First-principles data

zirconium orthogermanate (P-4m2) by PBE (remark: doubtful: it includes the strain energy of another functional's geometry) -> ΔE_f -2.27 eV/atom
BeEr3VS7 (P63) by PBE -> ΔE_f -1.90 eV/atom